orthorhombic InSnP14 in Pnma
functional: DFT-r2SCAN
total DOS at the Fermi energy calculated with SOC: 0.34 per eV per atom

rhombohedral BaCa2LaAu4 in R-3m
functional: DFT-r2SCAN
total DOS at the Fermi energy calculated with SOC: 0.63 per eV per atom

La2Sn in I4/mmm
functional: DFT-r2SCAN
total DOS at the Fermi energy calculated with SOC: 0.45 per eV per atom

BaRhIn3Sn in Pmma
functional: DFT-r2SCAN
total DOS at the Fermi energy calculated with SOC: 0.31 per eV per atom